Computed values

isolated H⁰–I⁰ atom pair, lowest-energy state found, with respect to the isolated atoms; scalar-relativistic Hartree-Fock (remark: not checked against measurements); energy relative to the separated atoms at R = 1.2 Å 1.080 eV; energy relative to the separated atoms at R = 1.3 Å -0.711 eV
gaseous PtBr2(CO)2, name: dibromodicarbonylplatinum; ωB97M-V//ωB97X-D3(BJ); Br 4p contribution to the orbital occupied by the extra electron at the optimized anion geometry 33 %; Pt 5d contribution to the orbital occupied by the extra electron at the optimized anion geometry 30 %; C 2p contribution to the orbital occupied by the extra electron at the optimized anion geometry 15 %; O 2p contribution to the orbital occupied by the extra electron at the optimized anion geometry 7 %; C 2s contribution to the orbital occupied by the extra electron at the optimized anion geometry 7 %; fraction of the excess-electron orbital not spanned by the occupied free-atom shells at the anion equilibrium geometry 5 %
gas-phase reaction Al(CH3CH(CH2)CH3)2(Me-amd) → Al(CH3CH(CH2)CH3)(Me-amd) + CH3CH(CH2)CH3, Me-amd: N,N'-dimethylacetamidinate; a collision-limit estimate on ωB97M(2)//PBE0-D3(BJ) with Lindemann falloff (remark: not checked against measurements); log10 of the upper-bound rate coefficient in s⁻¹ (300 °C, 100 Pa N2 buffer gas) -10.7
unmodified TiN (100) surface, ordered monolayer of the phosphonic acid C6H7O3P (R-PO(OH)2 → RPO3H* + ½ H2, R = phenyl), 4.48 molecules/nm², 2 per cell; optB88-vdW on rev-vdW-DF2 geometries (remark: not checked against measurements; noisy by about 0.05 eV); surface work function prior to functionalisation 3.18 eV
non-crystalline In–Ga–Zn oxide with [In]:[Ga]:[Zn] = 1:2:1, O atom (bonded to 1 In, 1 Ga and 1 Zn; 3.43 Å from the defect) at an O vacancy holding one H (charge -1; as H on metal; the missing O was bonded to 2 In and 1 Ga; nearest metals Ga at 1.6 Å, In at 1.9 Å, In at 2.3 Å, In at 3.2 Å and Zn at 3.3 Å); LAK on r2SCAN geometries (remark: such values missed their lab check; a learned potential made the glass; metals trap two of the electrons, and in HSE06 such forms are almost never as stable as charge +1); ¹⁷O quadrupolar coupling constant C_Q 4.83 MHz
β-Si3N4 in P63/m, Si on N's site, in its lowest form at each charge; hybrid DFT (HSE06) (remark: not checked against measurements); trace of the relaxation volume tensor for q = -1, EF at the VBM 11.9 Å³; trace of the relaxation volume tensor for q = -1, EF at the CBM 9.6 Å³; gradient of formation energy against tensile biaxial strain, (001) plane, charge -1, p-type limit (EF at VBM) -248 meV/%; strain derivative of the defect formation energy for uniaxial stress along [100] (tensile strain positive), charge state -1, EF at the VBM, minimum over defect orientations -219 meV/%; max ∂E_form/∂ε for [100] uniaxial stress, tension positive, maximum taken over orientations, charge state q = -1, εF = VBM 109 meV/%
interstitial O2 in a-InGaZnO4, void-adjacent site, q = 0 geometry: triplet O2, d(O–In) = 2.62 Å, no metal bond on the second O, EF = E_CBM, referenced to gas-phase O2; DFT (r2SCAN) (remark: a learned potential made the glass; not checked against measurements, and a related check on crystals missed; without dispersion; one site in one model); formation energy in charge state 0 0.39 eV; formation energy in charge state -1 -0.07 eV
Bi-doped Si3Ge (P-4m2, 1.5×10²¹ cm⁻³, 4.17% of Si sites substituted), ordered alloy, periodic array of neutral dopants, site beside 2 Si and 2 Ge, at the undoped r2SCAN lattice, site symmetry mm2, no spin-orbit coupling; HSE06 on r2SCAN geometries (remark: not checked against measurements; another form is close in energy, and other methods may prefer it); energy of the conduction valley at 0.33 of the way from Γ to Z relative to the band edge (undoped host) 0.180 eV; change on doping in the energy of the conduction valley at 0.33 of the way from Γ to Z relative to the band edge -0.087 eV